First-principles data

TiSiC2 (P3m1, No. 156) by RPBE -> average volume per atom 12.0 Å^3/atom